First-principles data

At the PBEsol ΔSCF on r²SCAN+rVV10 geometries level, an O atom (bonded to C, and to Ti of the surface; one of 2 alike) of intact adsorbed RuCpEt(CO)2 on clean TiN(100) surface (adsorbed at a surface density of 0.86 × 10¹⁴ per cm²) (remark: not checked against measurements) shows a core-level O 1s binding-energy shift (relative to O bonded to C in gaseous RuCpEt(CO)2, after adding the adsorbate-free surface's work function) of -3.76 eV.
At the HSE06 ΔSCF level, an O atom (bonded to 2 Si at 1.63 to 1.67 Å with an angle of 134°; 2.9 Å from the defect's centre; 0.3 Å into the amorphous SiO2 from the interface) at a Si dangling bond (backed by two O and one Si) with added OH (charge 0; 1.6 Å into the amorphous SiO2 from the interface) in a stack of SiO2 layer on the (110) surface of silicon (remark: atoms' shifts narrowly missed their lab check; one small model of the interface) shows an O 1s chemical shift from the average binding energy in the bulk-like region of the amorphous SiO2 in the absence of the defect of -0.90 eV.
At the r²SCAN ΔSCF level, the O atom (of those within 4 Å) whose 1s level changes most at an O vacancy holding one H (charge +1) in amorphous phase of In-Ga-Zn-O with 1:3:2 cation stoichiometry (remark: not checked against measurements; a learned potential made the glass; without the cell's charged background, about 0.2 eV higher per unit of positive charge; some sites include a lasting rearrangement of the glass) shows an O 1s BE shift vs. the defect-free film's O mean (average of 24 sites) of 0.32 eV, a lowest of 24 site-resolved oxygen 1s binding-energy shifts, with the oxygen mean in the defect-free film taken as zero of -0.88 eV, a highest O 1s core-level shift among 24 sites, relative to the mean O 1s binding energy of the defect-free film of 1.13 eV, an O 1s core-level shift (CLS) from the mean O 1s binding energy of the defect-free film, averaged over the 6 sites with 2 Ga and 1 Zn nearest neighbours of 0.13 eV and an O 1s core-level shift (CLS) from the mean O 1s binding energy of the defect-free film, averaged over the 3 sites with 1 In and 2 Ga nearest neighbours of 0.45 eV.
At the PBEsol ΔSCF on HSE06 geometries level, an O atom (bonded to 1 H at 1.00 Å and 2 Al at 1.78 to 1.86 Å; bonded to the added H; 1.9 Å into the amorphous Al2O3 from the interface) at an O vacancy with added 2 H (charge +4; 0.4 Å into the amorphous Al2O3 from the interface) in a stack of bilayer of a-Al2O3 on top of a-InGa3Zn2O8 (remark: atoms' shifts narrowly missed their lab check; one small model of the interface; includes a wider rearrangement of the stack; an unsure alignment; the passivant doesn't stay bonded at the defect) shows an O 1s chemical shift from the average binding energy in the bulk-like region of the amorphous Al2O3 in the absence of the defect of 2.13 eV, an initial-state part of ΔE_B(O 1s) w.r.t. the mean E_B of interior sites in amorphous Al2O3 with the defect absent of 1.83 eV and a final-state relaxation component of the oxygen 1s photoemission shift from the average line inside the amorphous Al2O3 before the defect is introduced of 0.30 eV.